First-principles data

DFT-r2SCAN gives cobalt nickel boride (Co₂NiB₂) (Pnnm) a mean atomic volume of 8.3 Å3/atom.

r2SCAN+rVV10 gives indium tungsten oxide (In₂WO₇) (C2/c) a mean atomic volume of 12.8 Å3/atom.

r2SCAN+rVV10 predicts that CuCdSi3As5 (P63/mmc) has a mean atomic volume of 20.6 Å3/atom.

DFT-r2SCAN gives LaYMgO4 (Cmcm) a mean atomic volume of 12.9 Å3/atom.

DFT-r2SCAN gives gallium titanium nitride (GaTi₄N₃) (P6₃/mmc) a mean atomic volume of 11.2 Å3/atom.

DFT-r2SCAN predicts that CaZr(BO₃)₂ (R3̄) has a mean atomic volume of 11.3 Å3/atom.

DFT-r2SCAN predicts that CuMgOF₂ (P6₃/mmc) has a mean atomic volume of 14.2 Å3/atom.

r2SCAN+rVV10 predicts that scandium indium selenide (ScInSe₃) (Fddd) has a mean atomic volume of 25.1 Å3/atom.